DFT results

Crystal; System; Functional; Remark; Result
Ca-doped anatase TiO2 with 2 Ca substituting for Ti and 2 oxygen vacancies per 8 formula units; lowest arrangement found, stress-free, space group P-1; DFT (PBEsol); "not checked against measurements; the anatase cell is probably only metastable; the anatase cell is partly reconstructed"; "lowest zone-center optical phonon (22-atom cell, no LO-TO splitting) 63 cm-1; highest zone-center optical phonon (22-atom cell, no LO-TO splitting) 941 cm-1"
rutile TiO2 with 2 Al for Ti and 1 O vacancy in 16 formula units; lowest arrangement found, (001) film at 0% biaxial strain, space group Cm; DFT (PBEsol); not checked against measurements; "lowest zone-center optical phonon (47-atom cell, no LO-TO splitting) 66 cm-1; highest zone-center optical phonon (47-atom cell, no LO-TO splitting) 883 cm-1"
NaTaO3 (perovskite); stress-free, space group Pnma; DFT (PBEsol); not checked against measurements; "lowest zone-center optical phonon (20-atom cell, no LO-TO splitting) 59 cm-1; highest zone-center optical phonon (20-atom cell, no LO-TO splitting) 938 cm-1"
anatase TiO2 with 1 Be for Ti and 1 O vacancy in 8 formula units; lowest arrangement found, stress-free, space group P1; DFT (PBEsol); not checked against measurements; "lowest zone-center optical phonon (23-atom cell, no LO-TO splitting) 80 cm-1; highest zone-center optical phonon (23-atom cell, no LO-TO splitting) 952 cm-1"